crystal & space group & functional & bulk modulus [GPa] \\
\hline
Ca2Cd2P3 & C2/m & PET-OMAD-S (machine-learned potential) & 58 \\